Ca3NiAl3Si2 (P-62m) by PBEsol → bulk modulus K 74 GPa
Ti2GaB6 (R-3m) by r²SCAN → mean atomic volume 9 A^3/atom